[r2SCAN meta-GGA] LuCr2Si2 (space group I4/mmm, No. 139): bulk modulus B0 = 105 GPa
[r2SCAN+rVV10] Nb3Co3Sb4 (space group I-43d, No. 220): bulk modulus B0 = 162 GPa
[r2SCAN+rVV10] Rb2Te2 (space group P-62m, No. 189): bulk modulus B0 = 14 GPa
[DFT (PBE)] NaOH (sodium hydroxide) (space group C2/c, No. 15): bulk modulus B0 = 16 GPa
[r2SCAN+rVV10] Pb5Ti2O9 (space group Imm2, No. 44): bulk modulus B0 = 37 GPa
[DFT (PBE)] TaReB (space group Cmcm): bulk modulus B0 = 313 GPa
[r2SCAN meta-GGA] WOs3B (space group P63/mmc): bulk modulus B0 = 368 GPa
[r2SCAN meta-GGA] BaCu2O4 (space group Cmmm, No. 65): bulk modulus B0 = 69 GPa
[r2SCAN meta-GGA] Y2ThS4 (space group P4/mmm): bulk modulus B0 = 93 GPa
[r2SCAN meta-GGA] GdFeSi (space group P4/nmm, No. 129): bulk modulus B0 = 83 GPa
[r2SCAN meta-GGA] Hf2Pd2In (space group P4/mbm, No. 127): bulk modulus B0 = 147 GPa
[DFT (PBE)] NaBF4 (sodium tetrafluoroborate) (space group C2221, No. 20): bulk modulus B0 = 1 GPa
[r2SCAN+rVV10] K3VSe4 (space group Pnma, No. 62): bulk modulus B0 = 20 GPa
[DFT (PBE)] Cr6IrSi (space group Pm-3): bulk modulus B0 = 262 GPa
[r2SCAN meta-GGA] Ti2Ta5B4N5 (space group P-6m2, No. 187): bulk modulus B0 = 322 GPa
[r2SCAN+rVV10] LiMo2O4 (space group P-1, No. 2): bulk modulus B0 = 97 GPa
[r2SCAN meta-GGA] CoBeSi (space group P4/nmm, No. 129): bulk modulus B0 = 155 GPa
[r2SCAN+rVV10] RbVSe2 (space group Fddd, No. 70), spin polarisation off: bulk modulus B0 = 22 GPa
[r2SCAN+rVV10] KBSe3 (space group Cc, No. 9): bulk modulus B0 = 22 GPa
[r2SCAN+rVV10] NaEuS2 (space group R-3m, No. 166): bulk modulus B0 = 44 GPa
[r2SCAN meta-GGA] TaAu2 (space group Immm, No. 71): bulk modulus B0 = 208 GPa
[r2SCAN+rVV10] Tl2SeO3 (thallium selenite) (space group C2/m, No. 12): bulk modulus B0 = 20 GPa
[r2SCAN meta-GGA] NbGeSb (space group P4/nmm, No. 129): bulk modulus B0 = 132 GPa
[r2SCAN+rVV10] LiMgVO4 (space group Cmcm, No. 63): bulk modulus B0 = 108 GPa